{"formula": "orthorhombic ZrSi2", "sg": "Cmcm", "case": "vacancy-mediated Fe diffusion, on Zr's site, paired with a vacancy of Zr, axes c < a < b", "xc": "r²SCAN", "Bader charge of Fe (in the lowest state) [e]": -1.01, "magnetic moment of Fe (in the lowest state) [μB]": 0, "relaxation volume (in the lowest state) [Å³]": -7.3, "shortest Fe-Si distance (in the lowest state) [Å]": 2.19}
{"formula": "Cl:Si0.5Ge0.5(100)-(2×1) with both atoms of every dimer singly Cl-terminated", "case": "C atom (in C5H5; bonded to 2 C, and to Si of the surface) of reacted MgCp2 (turned into C10H10ClMg (with Cl from the slab, on Cl and Si)), coverage 0.82 per nm²", "xc": "r2SCAN on r2SCAN+rVV10 geometries", "remark": "one random arrangement of the alloy; other products may be lower; less sure, as electrons probably drifted into a level that the hole pulls down", "Bader charge of C (with the core hole, counting its charge) [e]": -1.47, "adsorbate's gain of Bader electrons with the core hole (which overstates the charge transfer)": 0.29}